Zn on Hf's site near the interface of amorphous HfO2 on amorphous InGa3Zn2O8, 0.1 Å into the amorphous InGa3Zn2O8 from interface 1, at a site bonded to 6 O by TASK (remark: one site in one model; one charge is only metastable; the glass itself may hold the carrier; includes a wider rearrangement of the stack; involves a charge at which the stack's own anions bond to each other; not converged with the cell's size; the same calculation in HSE06 missed its lab check) -> E(+2/+1) − E_V, with E_V of amorphous InGa3Zn2O8 -0.80 eV
interstitial chlorine near the interface between amorphous Al2O3 and the underlying amorphous InGa3Zn2O8, 1.3 Å into the amorphous InGa3Zn2O8 from interface 2, bonded to 1 Ga + 1 In + 1 Zn at charge +1, bonded to 1 Ga + 1 Zn at charge -1 by TASK (remark: one site in one model; the glass itself may hold the carrier; includes a wider rearrangement of the stack; involves a charge at which the stack's own anions bond to each other; the defect moves or rebonds away from this site; not converged with the cell's size; the same calculation in HSE06 missed its lab check) -> E(+1/-1) − E_V, with E_V of amorphous InGa3Zn2O8 0.47 eV